| Crystal | Symmetry | Case | Theory | Remark | Result | experiment |
|---|---|---|---|---|---|---|
| α-NaCoPO4 | - | - | r2SCAN+rVV10 | - | heat of formation -2.15 eV/atom | - |
| NaAg15Ga16Se24S8 | P1 | (011) slab | r²SCAN | perhaps lowered by a distortion | surface energy σ 0.51 J m-2 | - |
| CdBe4Te5 | I-4 | - | HSE06 | - | calculated smallest direct gap 3.32 eV; calculated band gap with SOC 2.57 eV | - |
| Sc2ZrN3 | Immm | - | r²SCAN | - | density 5.33 g/cm³; energy above the lowest-energy combination of other phases -1 meV atom⁻¹; cohesion energy 6.83 eV/atom; Fermi-level density of states 0.19 per eV per atom | - |
| HT-clinoenstatite MgSiO3 | - | - | DD-RSH-CAM | - | calculated band gap Eg 9.08 eV | MgSiO3 (enstatite, Pbca): band gap 8.8 eV (300 K, normal-incidence specular reflectance) |
| La2O(CN2)2 | C2/c | - | r2SCAN+rVV10 | - | G-modulus 40 GPa; modulus of elasticity 106 GPa | - |
| Ag4SnSe5 | I4/m | (001) surface | r2SCAN+rVV10 | - | surface energy σ 0.49 J m-2 | - |
| AlAs3O6 | Cmc2_1 | - | HSE06 | - | calculated smallest direct gap 4.76 eV | - |
| PbNi7B16O32 | C2 | - | r2SCAN+U | - | heat of formation -2.22 eV/atom | - |
| Mg2GeSiN4 | Pmn21 | - | r²SCAN | - | density 3.83 g/cm³; energy above the lowest-energy combination of other phases 54 meV atom⁻¹; cohesion energy 4.88 eV/atom | - |
| Rb2NiAs2 | Cmcm | - | HSE06 | - | calculated smallest direct gap 1.59 eV; calculated band gap with SOC 1.55 eV | - |
| Ag2GaBSe4 | I-4 | - | HSE06 | - | calculated smallest direct gap 1.99 eV; calculated band gap with SOC 1.94 eV | - |
| CdGaPS | R3m | - | r²SCAN | - | atomic volume 22.5 Å3/atom | - |
| MgZn2In | P4/mmm | no spin | r2SCAN+rVV10 | - | density 6.20 g/cm³; cohesion energy 1.96 eV/atom; Fermi-level density of states 0.293 per eV per atom | - |
| Zr2SbP | P6_3/mmc | - | r²SCAN | - | density 6.53 g/cm³; energy above the lowest-energy combination of other phases -103 meV atom⁻¹; cohesion energy 5.61 eV/atom; Fermi-level density of states 0.25 per eV per atom | - |
| Ba2TeO5 | C2/c | - | r2SCANh | - | atomic volume 15.8 Å3/atom | - |
| Sr2Pt5Cu5 | Pmmm | - | r²SCAN | - | K0 139 GPa | - |
| Mg4Hg11MnSe16 | I-42m | - | r2SCAN+rVV10 | - | density 6.73 g/cm³; energy above the lowest-energy combination of other phases 38 meV atom⁻¹; cohesion energy 2.50 eV/atom | - |
| Tb2Pt9Ge3 | C2/c | (001) surface | r²SCAN | - | surface energy σ 1.40 J m-2 | - |
| ScPt2In2 | Pmmn | - | r2SCAN+rVV10 | 26% if the elements aren't told apart | largest {hkl} Wulff area fraction 20 % | - |
| TiTa5C4 | C2/m | - | r²SCAN | - | elongation of the Wulff polyhedron 1.03; equilibrium crystal shape (ECS) flatness 1.03; largest {hkl} Wulff area fraction 52 %; average surface energy of the equilibrium crystal shape 2.475 J m-2; formation energy of a 5 nm nanoparticle -0.432 eV/atom; sphericity of the equilibrium crystal shape 0.86 | - |
| Fe5Co6Ga | Immm | - | r²SCAN | - | K0 203 GPa | - |
| Pd7Au5 | C2/m | (40-1) slab | r²SCAN | - | surface energy σ 1.39 J m-2 | - |
| ilmenite-type NiMnO3 | R-3 | - | r2SCAN+U | - | G-modulus 109 GPa; modulus of elasticity 277 GPa | - |